[r2SCAN+U] Ge2Mo2O7 [#12]: crystallographic density D_x = 5.31 g/cm³, energy relative to the most stable decomposition products = 55 meV per atom
[r²SCAN] Ni17Zr2 [#166]: crystallographic density D_x = 8.79 g/cm³, energy relative to the most stable decomposition products = 44 meV per atom, energy of cohesion = 4.91 eV/atom, DOS at the Fermi level = 1.014 per eV per atom
[r²SCAN] Nb4O11Sr4 [#123]: crystallographic density D_x = 5.71 g/cm³, energy relative to the most stable decomposition products = 97 meV per atom, energy of cohesion = 6.29 eV/atom, DOS at the Fermi level = 0.23 per eV per atom
[r2SCAN+rVV10] AgAs2Ga3Se2 [#115]: crystallographic density D_x = 5.51 g/cm³, energy relative to the most stable decomposition products = 18 meV per atom, energy of cohesion = 3.43 eV/atom
[r²SCAN] CaGe3Pd [#107]: crystallographic density D_x = 6.11 g/cm³, energy relative to the most stable decomposition products = 43 meV per atom, energy of cohesion = 4.06 eV/atom, DOS at the Fermi level = 0.33 per eV per atom
[r²SCAN] BiCoTi [#216]: crystallographic density D_x = 9.77 g/cm³, energy relative to the most stable decomposition products = 1 meV per atom, energy of cohesion = 4.17 eV/atom
[r²SCAN] BHo4S3 [#65]: crystallographic density D_x = 7.81 g/cm³, energy relative to the most stable decomposition products = 10 meV per atom, DOS at the Fermi level = 0.24 per eV per atom
[r2SCAN+U] Co3MnO8 [#186]: crystallographic density D_x = 5.22 g/cm³, energy relative to the most stable decomposition products = 153 meV per atom
[r²SCAN] Ba2O(OH)2 [R-3m]: crystallographic density D_x = 4.57 g/cm³, energy relative to the most stable decomposition products = 47 meV per atom, energy of cohesion = 4.59 eV/atom
[r²SCAN] B2Ca2MgO6 [#12]: crystallographic density D_x = 3.24 g/cm³, energy relative to the most stable decomposition products = 7 meV per atom, energy of cohesion = 6.26 eV/atom
[r2SCAN+U] FeSb2O4 [P42/mbc]: crystallographic density D_x = 5.40 g/cm³, energy relative to the most stable decomposition products = -15 meV per atom [observed: density 5.53 g/cm³ (schafarzikite, single crystal)]
[r²SCAN] Cu2Hg3P10 [#160]: crystallographic density D_x = 5.91 g/cm³, energy relative to the most stable decomposition products = 8 meV per atom, energy of cohesion = 2.96 eV/atom